Relaxed structures from a DFT study of interstitial O near the interface of SiO2 on the polar faces of 4H-SiC

They can include metastable forms and reference structures, such as a clean host or a free molecule. Learned potentials proposed many of the starting structures, and made any amorphous part.

A periodic cell (C91H8O64Si120, charge +1, net moment 1 μB), relaxed in r2SCAN:
283
Lattice="11.0972 0 0 -0.4268 11.089 0 -0.8096 0.6209 25.9901" pbc="T T T"
C 8.477 1.154 0.07
C 7.246 0.621 0.542
C 4.056 4.612 0.518
C 4.791 1.588 0.641
C 3.189 7.631 0.63
C 10.117 3.146 0.693
C 1.019 5.346 0.742
C 6.148 6.856 0.722
C 8.209 9.019 0.733
C 10.956 0.058 0.767
C 1.862 2.371 0.774
C 7.017 3.8 0.781
C 9.18 6.039 0.803
C 0.152 8.263 0.8
C 2.34 10.506 0.757
O 5.227 9.683 1.047
Si 2.776 5.847 1.201
Si 9.795 1.413 1.317
Si 3.568 2.883 1.255
Si 5.733 5.08 1.309
Si 1.501 0.636 1.401
Si 6.441 2.103 1.352
Si 0.643 3.621 1.386
Si 8.742 4.277 1.356
Si 7.857 7.282 1.37
Si 4.837 7.988 1.405
Si 1.868 8.783 1.35
Si 9.971 9.492 1.39
Si 6.922 10.143 1.445
Si 3.967 11.017 1.407
Si -0.234 6.566 1.454
C 2.746 5.816 3.145
C 9.562 1.354 3.195
C 6.563 2.095 3.225
C 3.601 2.869 3.176
C 8.728 4.316 3.235
C 5.719 5.07 3.204
C 7.866 7.275 3.247
C 1.887 8.77 3.235
C 1.465 0.638 3.267
C 0.61 3.593 3.257
C -0.237 6.544 3.299
C 4.861 8.02 3.253
C 9.984 9.489 3.26
C 6.987 10.222 3.272
C 4.019 10.99 3.252
Si 8.282 2.592 3.845
Si 2.326 4.097 3.843
Si 6.147 0.389 3.899
Si 3.165 1.155 3.881
Si 0.181 1.867 3.884
Si 5.294 3.349 3.857
Si 10.428 4.813 3.894
Si 7.434 5.545 3.86
Si 4.435 6.286 3.861
Si 1.481 7.038 3.87
Si 9.569 7.772 3.906
Si 6.577 8.492 3.905
Si 3.58 9.26 3.896
Si 0.603 9.996 3.89
Si 8.714 10.725 3.875
C 8.282 2.592 5.738
C 5.299 3.345 5.75
C 2.327 4.093 5.744
C 7.431 5.556 5.748
C 6.149 0.381 5.771
C 3.171 1.14 5.77
C 0.173 1.864 5.766
C 10.425 4.819 5.768
C 4.44 6.304 5.75
C 1.478 7.041 5.758
C 9.568 7.777 5.78
C 6.573 8.517 5.775
C 3.591 9.268 5.776
C 0.606 9.997 5.777
C 8.708 10.732 5.759
Si 1.459 0.639 6.405
Si 9.559 1.367 6.384
Si 6.575 2.106 6.386
Si 3.599 2.862 6.404
Si 0.619 3.595 6.383
Si 8.714 4.321 6.375
Si 5.72 5.074 6.38
Si 2.745 5.81 6.404
Si -0.233 6.546 6.386
Si 7.854 7.284 6.39
Si 4.866 8.027 6.405
Si 1.888 8.765 6.409
Si 9.992 9.505 6.405
Si 7.003 10.244 6.409
Si 4.018 10.993 6.415
C 8.716 4.325 8.25
C 1.46 0.645 8.291
C 9.561 1.364 8.255
C 6.57 2.1 8.264
C 3.599 2.859 8.294
C 0.627 3.598 8.259
C 5.714 5.082 8.256
C 2.743 5.814 8.293
C -0.229 6.553 8.256
C 7.849 7.299 8.255
C 4.869 8.034 8.286
C 1.889 8.77 8.291
C 9.993 9.51 8.285
C 7.002 10.251 8.294
C 4.019 10.993 8.3
Si 9.148 6.082 8.845
Si 7.861 0.891 8.928
Si 1.893 2.375 8.936
Si 10.023 3.078 8.861
Si 6.98 3.829 8.854
Si 4.019 4.582 8.936
Si 1.036 5.317 8.926
Si 6.15 6.802 8.912
Si 3.17 7.539 8.939
Si 0.179 8.274 8.917
Si 8.282 9.017 8.921
Si 5.295 9.757 8.94
Si 2.313 10.498 8.93
Si -0.682 11.241 8.918
Si 4.87 1.626 8.954
C 10.035 3.071 10.721
C 6.97 3.824 10.702
C 9.147 6.094 10.691
C 7.863 0.899 10.835
C 1.892 2.387 10.838
C 4.023 4.588 10.837
C 1.035 5.319 10.832
C 6.151 6.806 10.803
C 3.176 7.545 10.838
C 0.176 8.272 10.803
C 8.28 9.021 10.812
C 5.295 9.76 10.839
C 2.311 10.502 10.814
C -0.684 11.251 10.807
C 4.866 1.628 10.877
Si 8.717 4.33 11.124
Si 1.456 0.654 11.424
Si 5.757 5.069 11.412
Si -0.274 6.538 11.419
Si 7.867 7.275 11.413
Si 1.879 8.778 11.438
Si 9.998 9.521 11.417
Si 9.571 1.403 11.469
Si 6.591 2.141 11.469
Si 3.586 2.88 11.515
Si 0.588 3.599 11.473
Si 2.748 5.821 11.475
Si 4.886 8.037 11.485
Si 7.005 10.257 11.461
Si 4.007 10.976 11.495
C 8.723 4.318 12.847
C 1.461 0.659 13.277
C 5.8 5.06 13.29
C -0.301 6.515 13.32
C 7.886 7.251 13.309
C 1.861 8.778 13.31
C 10.001 9.54 13.285
C 7.005 10.261 13.347
C 9.569 1.433 13.443
C 6.604 2.157 13.399
C 0.55 3.608 13.422
C 2.767 5.84 13.377
C 4.904 8.035 13.425
C 4.006 10.961 13.413
C 3.568 2.903 13.472
Si 7.621 5.418 13.824
Si 8.34 2.859 13.904
Si 10.18 4.773 13.875
Si 4.538 6.279 13.945
Si 1.405 7.054 13.919
Si 9.581 7.798 13.877
Si 0.603 10.029 13.905
Si 6.154 0.41 13.985
Si 3.15 1.131 13.97
Si 0.209 1.857 14.005
Si 5.332 3.393 13.983
Si 6.647 8.509 13.989
Si 3.54 9.198 14.049
Si 8.714 10.76 13.95
Si 2.231 4.177 14.061
C 8.704 4.386 15.172
H 1.246 7.131 15.365
O 9.522 7.937 15.508
O 6.045 0.429 15.602
O 2.95 1.022 15.599
O 5.49 3.605 15.615
O 4.772 6.144 15.574
O 6.973 8.555 15.622
O 0.66 10.207 15.55
O 8.72 10.512 15.583
O 0.413 1.654 15.665
O 1.976 4.466 15.677
O 3.309 8.929 15.664
Si 1.523 0.546 16.225
Si 8.471 9.003 16.158
H 8.685 4.429 16.258
Si 5.165 4.894 16.543
H 10.381 1.744 17.123
Si 2.378 5.121 17.116
O 2.426 6.738 17.116
Si 3.064 8.234 17.126
Si 6.202 0.754 17.164
O 7.427 1.793 17.338
O 3.857 4.551 17.431
O 6.256 5.266 17.671
O 8.736 8.969 17.727
O 1.658 0.438 17.823
O 4.862 1.466 17.755
O 4.533 8.168 17.787
O 6.057 10.413 17.89
O 9.992 1.536 17.985
O 2.075 9.106 18.07
O 1.471 4.571 18.34
Si 8.585 2.177 18.399
O 8.716 3.799 18.523
Si 5.556 9.064 18.644
O 8.937 6.504 18.734
Si 1.452 10.336 18.922
Si 8.375 8.008 18.971
O 6.763 8.08 19.079
Si 4.529 2.219 19.156
O 2.966 2.598 19.305
Si 5.862 5.037 19.269
O 5.462 3.484 19.445
Si 8.683 5.093 19.501
O 0.005 10.066 19.576
Si 1.859 3.705 19.668
H 4.814 5.94 19.735
O 8.131 1.51 19.808
O 4.799 9.539 19.977
O 0.505 3.009 20.234
O 7.207 5.232 20.152
O 2.452 10.668 20.175
O 4.938 1.152 20.295
O 9.037 8.62 20.305
O 9.777 4.886 20.67
Si 4.009 10.756 20.654
Si 10.08 9.754 20.783
O 2.428 4.675 20.874
Si 8.638 1.203 21.301
Si -0.535 3.631 21.325
O 9.233 11.029 21.318
O 1.085 6.758 21.744
O 9.497 2.505 21.791
O -0.137 9.144 22.005
O 7.311 0.932 22.227
Si 1.659 5.294 22.163
O 4.462 10.652 22.211
O 0.419 4.274 22.501
Si 0.276 7.771 22.709
Si 5.562 11.507 23.041
O 10.026 7.023 23.228
O 2.546 5.559 23.505
O 5.139 1.541 23.834
O 9.136 4.598 23.917
O 1.224 8.043 24
O 4.063 3.696 24.232
O 2.51 1.604 24.342
O 3.991 8.179 24.268
O 6.713 8.233 24.326
O 6.087 10.617 24.282
O 0.014 11.079 24.342
O 9.98 2.058 24.37
O 5.097 5.966 24.354
Si 9.717 6.032 24.444
O 2.541 10.178 24.407
O 8.665 10.424 24.37
Si 3.667 5.183 24.61
Si 3.975 2.195 24.72
Si 5.351 7.495 24.833
Si 2.519 8.602 24.763
Si 7.273 9.702 24.849
Si 9.074 3.312 24.881
Si 1.504 11.292 24.895
Si 9.684 11.608 24.9
O 7.564 2.63 24.975
O 0.007 5.807 25.291
O 8.565 6.734 25.352
H 5.809 0.966 25.696
H 0.992 2.993 25.668
H 6.219 4.411 25.677
H -0.669 8.835 25.695

A periodic cell (C91H8O64Si120), relaxed in r2SCAN:
283
Lattice="11.0972 0 0 -0.4268 11.089 0 -0.8096 0.6209 25.9901" pbc="T T T"
C 4.058 4.647 0.534
C 7.993 1.073 0.716
C 4.954 1.656 0.664
C 6.188 6.888 0.67
C 8.311 9.057 0.691
C 10.882 0.128 0.764
C 1.907 2.391 0.79
C 10.049 3.072 0.795
C 7.057 3.917 0.762
C 1.024 5.305 0.804
C 9.238 6.089 0.8
C 3.179 7.572 0.838
C 0.22 8.302 0.817
C 5.332 9.83 0.785
C 2.352 10.559 0.752
Si 6.623 2.199 1.339
Si 3.644 2.908 1.26
Si 5.755 5.152 1.276
Si 2.779 5.811 1.332
Si 7.892 7.341 1.324
Si 7.064 10.343 1.26
Si 1.487 0.666 1.389
Si 0.631 3.585 1.424
Si 8.768 4.341 1.375
Si 4.926 8.097 1.352
Si 1.91 8.838 1.401
Si 10.014 9.515 1.377
Si 4.063 11.054 1.365
Si 9.66 1.382 1.49
Si -0.186 6.599 1.457
C 6.618 2.164 3.23
C 3.638 2.903 3.187
C 5.748 5.124 3.189
C 2.772 5.823 3.23
C 7.9 7.328 3.218
C 4.901 8.076 3.234
C 7.056 10.323 3.187
C 4.056 11.042 3.247
C 1.49 0.67 3.271
C 9.621 1.396 3.328
C 0.638 3.61 3.296
C 8.758 4.37 3.255
C -0.194 6.581 3.309
C 1.921 8.818 3.276
C 10.022 9.531 3.262
Si 5.331 3.397 3.846
Si 7.459 5.605 3.848
Si 6.617 8.58 3.837
Si 6.192 0.44 3.86
Si 3.206 1.181 3.87
Si 0.227 1.896 3.933
Si 8.319 2.644 3.886
Si 2.357 4.112 3.877
Si 10.463 4.851 3.905
Si 4.477 6.344 3.855
Si 1.516 7.077 3.892
Si 9.602 7.813 3.891
Si 3.63 9.316 3.882
Si 0.634 10.036 3.904
Si 8.745 10.76 3.898
C 5.328 3.387 5.75
C 7.457 5.602 5.745
C 6.608 8.572 5.739
C 6.185 0.424 5.755
C 3.198 1.175 5.772
C 0.213 1.898 5.807
C 8.312 2.639 5.77
C 2.355 4.12 5.773
C 10.456 4.855 5.783
C 4.474 6.348 5.752
C 1.506 7.079 5.778
C 9.598 7.814 5.776
C 3.624 9.308 5.775
C 0.632 10.036 5.793
C 8.737 10.761 5.781
Si 1.494 0.673 6.418
Si 9.589 1.4 6.393
Si 6.6 2.144 6.382
Si 3.629 2.892 6.405
Si 0.648 3.629 6.401
Si 8.739 4.367 6.38
Si 5.747 5.115 6.373
Si 2.777 5.846 6.403
Si -0.207 6.584 6.387
Si 7.878 7.332 6.369
Si 4.902 8.073 6.384
Si 1.921 8.805 6.407
Si 10.02 9.538 6.408
Si 7.029 10.284 6.399
Si 4.053 11.031 6.4
C 7.869 7.336 8.245
C 1.486 0.676 8.305
C 9.583 1.396 8.266
C 6.589 2.131 8.267
C 3.624 2.888 8.301
C 0.648 3.632 8.276
C 8.736 4.361 8.258
C 5.736 5.114 8.256
C 2.768 5.846 8.297
C -0.208 6.586 8.261
C 4.896 8.069 8.277
C 1.915 8.803 8.294
C 10.017 9.54 8.291
C 7.021 10.284 8.292
C 4.044 11.026 8.297
Si 9.167 6.117 8.839
Si 7.88 0.922 8.924
Si 1.916 2.406 8.938
Si 10.042 3.111 8.864
Si 6.999 3.861 8.851
Si 4.042 4.612 8.932
Si 1.058 5.351 8.925
Si 6.171 6.834 8.9
Si 3.195 7.571 8.929
Si 0.203 8.306 8.913
Si 8.302 9.049 8.911
Si 5.316 9.788 8.931
Si 2.338 10.529 8.927
Si -0.659 11.271 8.918
Si 4.891 1.655 8.952
C 10.048 3.098 10.724
C 6.984 3.85 10.702
C 9.16 6.12 10.687
C 7.877 0.925 10.834
C 1.908 2.413 10.842
C 4.039 4.613 10.839
C 1.051 5.346 10.832
C 6.165 6.832 10.797
C 3.192 7.57 10.833
C 0.192 8.298 10.801
C 8.295 9.047 10.805
C 5.309 9.786 10.834
C 2.326 10.528 10.813
C -0.669 11.278 10.809
C 4.881 1.653 10.88
Si 8.73 4.356 11.12
Si 1.47 0.678 11.42
Si 5.771 5.095 11.407
Si -0.26 6.564 11.41
Si 7.88 7.301 11.4
Si 1.894 8.802 11.428
Si 10.011 9.546 11.407
Si 7.02 10.281 11.447
Si 9.584 1.428 11.465
Si 6.605 2.165 11.466
Si 3.6 2.904 11.512
Si 0.601 3.624 11.468
Si 2.762 5.846 11.469
Si 4.898 8.062 11.474
Si 4.02 10.999 11.488
C 8.731 4.339 12.844
C 1.469 0.679 13.275
C 5.809 5.081 13.289
C -0.293 6.534 13.311
C 7.893 7.271 13.295
C 1.868 8.798 13.3
C 10.008 9.56 13.276
C 7.015 10.278 13.332
C 9.576 1.453 13.443
C 6.613 2.175 13.402
C 0.556 3.627 13.417
C 2.774 5.859 13.376
C 4.907 8.054 13.416
C 4.01 10.979 13.405
C 3.576 2.922 13.472
Si 7.629 5.439 13.818
Si 8.348 2.879 13.902
Si 10.189 4.794 13.869
Si 4.543 6.299 13.94
Si 1.411 7.076 13.908
Si 9.588 7.816 13.858
Si 0.609 10.047 13.894
Si 8.72 10.777 13.941
Si 6.16 0.42 13.968
Si 3.156 1.148 13.968
Si 0.216 1.876 14.001
Si 5.339 3.412 13.978
Si 6.649 8.526 13.965
Si 3.542 9.216 14.04
Si 2.235 4.194 14.054
C 8.714 4.409 15.169
H 1.24 7.156 15.352
O 9.523 7.947 15.49
O 0.657 10.217 15.54
O 6.039 0.385 15.581
O 2.949 1.03 15.599
O 5.489 3.621 15.612
O 4.768 6.162 15.572
O 6.962 8.56 15.598
O 8.716 10.517 15.574
O 0.416 1.666 15.662
O 1.961 4.469 15.67
O 3.291 8.934 15.654
Si 8.459 9.003 16.129
Si 1.52 0.552 16.221
H 8.696 4.451 16.255
Si 5.151 4.907 16.537
Si 6.191 0.718 17.138
H 10.371 1.728 17.1
Si 2.356 5.117 17.111
O 2.384 6.732 17.101
Si 3.012 8.232 17.106
O 7.419 1.756 17.285
O 3.84 4.561 17.418
O 4.855 1.441 17.709
O 6.232 5.265 17.677
O 8.69 8.931 17.696
O 1.637 0.426 17.818
O 4.465 8.165 17.789
O 6.028 10.383 17.882
O 9.974 1.505 17.955
O 2.012 9.091 18.048
O 1.46 4.561 18.34
Si 8.56 2.133 18.365
O 8.673 3.754 18.501
Si 5.506 9.042 18.636
O 8.883 6.447 18.703
Si 8.295 7.945 18.907
Si 1.409 10.318 18.917
O 6.686 8.005 19.008
Si 4.492 2.182 19.105
O 2.915 2.517 19.189
Si 5.816 5.012 19.266
O 5.399 3.461 19.411
Si 8.638 5.041 19.487
O -0.052 10.04 19.539
Si 1.828 3.618 19.625
H 4.774 5.916 19.742
O 8.082 1.445 19.751
O 4.787 9.522 19.99
O 7.165 5.184 20.148
O 0.445 2.952 20.151
O 8.907 8.597 20.23
O 2.423 10.623 20.171
O 4.894 1.128 20.251
O 9.726 4.822 20.655
Si 9.98 9.696 20.705
Si 3.985 10.742 20.66
O 2.456 4.453 20.892
Si 8.583 1.151 21.253
Si -0.58 3.548 21.276
O 9.167 10.972 21.268
O 0.938 6.452 21.456
O 9.448 2.439 21.726
O -0.31 8.961 21.88
Si 1.613 5.119 22.113
O 7.267 0.936 22.184
O 4.457 10.683 22.212
Si 0.357 7.618 22.421
O 0.373 4.106 22.481
O 1.766 8.166 22.993
Si 5.57 11.513 23.071
O -0.798 6.872 23.304
O 2.44 5.466 23.47
O 5.176 1.55 23.87
O 8.984 4.527 24.115
O 4.27 8.548 24.093
Si 2.684 8.757 24.133
O 2.502 10.338 24.209
O 9.841 2.076 24.328
O 4.162 3.776 24.262
O 4.924 6.132 24.28
O 6.835 8.219 24.307
O 8.739 10.433 24.317
O 6.18 10.631 24.271
O 0.033 11.236 24.334
O 2.569 1.729 24.433
Si 9.792 5.922 24.502
Si 3.592 5.227 24.612
Si 4.068 2.271 24.774
Si 5.393 7.6 24.784
Si 7.37 9.697 24.822
Si 1.526 11.395 24.903
Si 9.673 11.66 24.889
Si 8.873 3.172 25.045
O 7.503 2.184 25.305
O 0.07 5.659 25.357
O 8.732 6.812 25.36
O 2.086 7.975 25.417
H 1.01 3.038 25.687
H 6.269 4.517 25.656
H -0.588 8.875 25.712
H 4.486 10.456 25.684

A periodic cell (C91H8O64Si120, charge -1, net moment 1 μB), relaxed in r2SCAN:
283
Lattice="11.0972 0 0 -0.4268 11.089 0 -0.8096 0.6209 25.9901" pbc="T T T"
C 4.032 4.683 0.545
C 3.149 7.679 0.633
C 2.308 10.65 0.629
C 0.94 5.348 0.733
C 6.131 6.874 0.715
C 8.244 9.087 0.691
C 10.827 0.166 0.752
C 7.912 1.087 0.77
C 1.866 2.451 0.773
C 9.979 3.097 0.794
C 7.03 3.943 0.819
C 9.165 6.127 0.813
C 0.17 8.35 0.788
C 5.345 9.748 0.861
Si 4.529 0.038 1.058
C 4.89 1.821 1.133
Si 2.726 5.91 1.171
Si 1.464 0.709 1.339
Si 3.566 3.001 1.341
Si 5.719 5.157 1.324
Si 7.825 7.373 1.343
Si 1.891 8.914 1.295
Si 7.01 10.353 1.319
Si 6.602 2.254 1.446
Si 0.573 3.626 1.388
Si 8.724 4.375 1.406
Si -0.242 6.648 1.426
Si 4.857 8.086 1.385
Si 9.96 9.552 1.358
Si 9.605 1.405 1.501
C 2.726 5.886 3.139
C 1.461 0.707 3.238
C 5.708 5.143 3.225
C 7.856 7.359 3.236
C 1.892 8.864 3.205
C 7.024 10.35 3.228
C 4.024 11.057 3.212
C 9.591 1.427 3.341
C 6.61 2.201 3.322
C 3.571 2.966 3.255
C 0.595 3.653 3.272
C 8.724 4.402 3.282
C -0.238 6.619 3.285
C 4.855 8.084 3.259
C 9.982 9.564 3.252
Si 3.192 1.19 3.837
Si 4.424 6.368 3.849
Si 1.483 7.13 3.836
Si 6.57 8.606 3.847
Si 3.597 9.368 3.848
Si 6.129 0.458 3.859
Si 0.206 1.929 3.913
Si 8.301 2.674 3.927
Si 5.291 3.42 3.878
Si 2.304 4.178 3.862
Si 10.429 4.89 3.896
Si 7.42 5.633 3.864
Si 9.564 7.848 3.881
Si 0.608 10.071 3.86
Si 8.712 10.79 3.907
C 1.48 7.112 5.746
C 6.158 0.445 5.77
C 3.172 1.2 5.766
C 0.194 1.929 5.798
C 8.299 2.666 5.804
C 5.3 3.412 5.777
C 2.318 4.167 5.769
C 10.43 4.886 5.781
C 7.428 5.627 5.762
C 4.436 6.365 5.754
C 9.571 7.841 5.773
C 6.577 8.593 5.752
C 3.593 9.329 5.766
C 0.61 10.063 5.769
C 8.716 10.788 5.792
Si 1.476 0.698 6.4
Si 9.576 1.425 6.398
Si 6.577 2.162 6.388
Si 3.595 2.919 6.392
Si 0.623 3.66 6.393
Si 8.719 4.395 6.388
Si 5.716 5.138 6.378
Si 2.744 5.88 6.396
Si -0.227 6.614 6.371
Si 7.853 7.358 6.37
Si 4.867 8.096 6.375
Si 1.898 8.832 6.386
Si 10.002 9.564 6.398
Si 7.002 10.309 6.399
Si 4.024 11.052 6.388
C 1.47 0.693 8.3
C 9.572 1.414 8.274
C 6.575 2.15 8.277
C 3.602 2.909 8.299
C 0.631 3.651 8.275
C 8.723 4.384 8.269
C 5.719 5.136 8.264
C 2.747 5.869 8.297
C -0.221 6.607 8.255
C 7.855 7.356 8.251
C 4.878 8.087 8.278
C 1.897 8.822 8.286
C 10.005 9.559 8.29
C 7.008 10.303 8.298
C 4.026 11.044 8.297
Si 9.155 6.138 8.839
Si 7.867 0.939 8.924
Si 4.874 1.673 8.944
Si 1.9 2.422 8.931
Si 10.03 3.128 8.865
Si 6.984 3.88 8.851
Si 4.023 4.632 8.927
Si 1.043 5.37 8.92
Si 6.156 6.855 8.899
Si 3.18 7.591 8.924
Si 0.19 8.324 8.906
Si 8.29 9.069 8.909
Si 5.301 9.807 8.927
Si 2.324 10.546 8.918
Si -0.67 11.287 8.916
C 10.044 3.11 10.729
C 6.98 3.863 10.705
C 9.157 6.134 10.691
C 7.874 0.936 10.84
C 1.901 2.424 10.842
C 4.031 4.625 10.84
C 1.045 5.359 10.834
C 6.162 6.844 10.799
C 3.188 7.583 10.835
C 0.187 8.31 10.801
C 8.292 9.059 10.808
C 5.306 9.798 10.836
C 2.321 10.539 10.81
C -0.673 11.289 10.813
C 4.875 1.666 10.878
Si 8.726 4.369 11.119
Si 1.468 0.688 11.418
Si 5.766 5.106 11.403
Si -0.262 6.576 11.41
Si 7.877 7.314 11.401
Si 1.89 8.813 11.425
Si 10.008 9.556 11.407
Si 7.018 10.291 11.449
Si 9.582 1.438 11.466
Si 6.601 2.176 11.461
Si 3.595 2.914 11.508
Si 0.598 3.636 11.467
Si 2.759 5.858 11.469
Si 4.898 8.072 11.473
Si 4.016 11.011 11.481
C 8.735 4.346 12.844
C 1.476 0.682 13.276
C 5.813 5.084 13.286
C -0.287 6.541 13.314
C 7.899 7.278 13.301
C 1.873 8.802 13.299
C 10.012 9.565 13.28
C 7.022 10.282 13.339
C 6.618 2.178 13.398
C 0.562 3.634 13.424
C 2.779 5.865 13.382
C 4.919 8.056 13.419
C 4.016 10.984 13.402
C 9.583 1.459 13.453
C 3.58 2.924 13.474
Si 7.633 5.445 13.817
Si 8.353 2.886 13.901
Si 10.193 4.801 13.869
Si 4.553 6.299 13.943
Si 1.416 7.081 13.912
Si 9.594 7.821 13.862
Si 0.615 10.049 13.893
Si 8.727 10.782 13.949
Si 6.167 0.424 13.964
Si 3.164 1.148 13.97
Si 0.229 1.879 14.002
Si 5.346 3.412 13.972
Si 6.661 8.531 13.978
Si 3.555 9.218 14.027
Si 2.245 4.196 14.056
C 8.716 4.416 15.169
H 1.251 7.159 15.359
O 9.543 7.947 15.495
O 0.667 10.208 15.541
O 6.052 0.384 15.578
O 2.969 1.013 15.604
O 5.514 3.607 15.605
O 4.791 6.143 15.574
O 6.992 8.562 15.614
O 3.319 8.921 15.638
O 8.733 10.517 15.585
O 0.455 1.664 15.662
O 1.994 4.453 15.679
Si 1.543 0.533 16.231
Si 8.49 9.004 16.15
H 8.694 4.456 16.255
Si 5.189 4.889 16.539
H 10.444 1.782 17.001
Si 6.236 0.704 17.134
Si 2.403 5.091 17.119
O 2.44 6.708 17.101
Si 3.109 8.191 17.083
O 7.471 1.736 17.269
O 3.886 4.535 17.428
O 4.904 1.433 17.715
O 6.28 5.227 17.676
O 4.601 8.086 17.685
O 8.762 8.931 17.718
O 1.238 11.463 17.829
O 10.061 1.534 17.856
O 6.085 10.362 17.863
O 2.161 9.072 18.049
Si 8.646 2.111 18.318
O 1.518 4.529 18.351
O 8.727 3.732 18.484
Si 5.584 8.99 18.58
O 8.957 6.43 18.683
Si 8.401 7.936 18.939
Si 1.489 10.26 18.917
O 6.789 8.014 19.035
Si 4.576 2.136 19.142
O 3.016 2.533 19.28
Si 5.898 4.96 19.272
O 5.512 3.401 19.437
Si 8.72 5.021 19.468
O 0.071 9.872 19.567
O 8.245 1.358 19.687
Si 1.9 3.628 19.665
H 4.845 5.848 19.756
O 4.753 9.413 19.876
O 7.251 5.167 20.137
O 4.988 1.018 20.223
O 0.54 2.917 20.182
O 2.466 10.608 20.178
O 9.054 8.51 20.286
O 9.828 4.8 20.613
Si 4.036 10.636 20.623
Si -0.953 9.594 20.787
O 2.449 4.552 20.904
Si 8.737 1.065 21.192
O 9.367 10.93 21.243
Si -0.509 3.525 21.278
O 9.519 2.401 21.686
O 1.088 6.596 21.799
O 7.41 0.738 22.048
O -0.156 8.94 22.032
O 4.564 10.468 22.142
Si 1.663 5.134 22.211
O 0.397 4.128 22.493
Si 0.219 7.561 22.771
Si 5.612 11.502 22.864
O 5.154 1.756 23.042
O 9.949 6.771 23.184
O 2.557 5.312 23.54
O 2.415 1.614 23.827
Si 3.988 1.999 24.144
O 8.762 4.499 24.11
O 1.137 7.82 24.079
O 2.247 10.087 24.213
O 9.684 2.084 24.316
O 5.041 5.966 24.347
O 3.881 8.168 24.265
O 6.563 8.352 24.29
O 8.61 10.454 24.317
O 6.075 10.826 24.257
O -0.089 11.261 24.285
O 4.142 3.556 24.483
Si 9.539 5.903 24.482
Si 3.689 5.073 24.685
Si 1.469 11.401 24.725
Si 5.26 7.516 24.839
Si 2.398 8.581 24.764
Si 7.197 9.793 24.826
Si 9.575 11.675 24.874
Si 8.725 3.164 25.064
O 4.228 0.987 25.329
O -0.148 5.687 25.298
O 8.5 6.814 25.344
O 7.357 2.206 25.35
H 1.023 3.11 25.664
H 6.239 4.506 25.717
H -0.679 8.921 25.682
H 4.592 10.282 25.765
